surface reaction Ir(CH2CHCH2)2(ads) + O(ads) → Ir(CH2CHCH2)(ads) + CH2CH(CH2)O(ads) on Ir(211); harmonic transition-state theory on optB88-vdW//rev-vdW-DF2 (remark: the same calculation in rev-vdW-DF2 missed its lab check on barriers; only an estimate, as no saddle converged); log10 of the forward rate constant in s⁻¹ at 200 °C, per site at unit coverages: -13.0; log10 of the forward rate constant in s⁻¹ at 300 °C, per site at unit coverages: -8.3; log10 of the forward rate constant in s⁻¹ at 400 °C, per site at unit coverages: -5.0; log10 of the reverse rate coefficient in s⁻¹ per surface site at 300 °C, for unit coverages of the reacting species: -0.6